DFT results

orthorhombic potassium aluminum telluride (KAlTe2) in No. 66 was studied in SCAN+rVV10, where its structural energy difference relative to the C2/c form equals 31.59 meV/atom.
Within MACE-MPA-0 (machine-learned potential), hexagonal AsS in No. 194 (remark: doubtful: it includes the strain energy of another functional's geometry) is found to have a structural energy difference relative to the C2/c form of 418.8 meV/atom.
Within PET-OMat-S (machine-learned potential), alpha-AgSbS2 in No. 15 (started as Cc) is found to have a structural energy difference relative to the C2/c form of -0.350 meV/atom.